Simulation summary

HSE gives Sc_{Al}-Mg_{Al} in wurtzite AlN (space group P6_3mc, no. 186) (charge 0, spin 1/2, about Cs symmetry, nucleus: N with 4 Al at 1.89 Å, 2.9 Å from the atom with the most spin, mean of 2 alike) a ¹⁴N principal hyperfine coupling constant (smallest in magnitude) of -0.45 MHz, a nitrogen-14 hyperfine interaction tensor eigenvalue with the middle absolute value of -0.48 MHz, a ¹⁴N HFC tensor principal value of greatest magnitude of 8.87 MHz and a core-polarization contribution to the ¹⁴N isotropic hyperfine coupling constant of -2.99 MHz.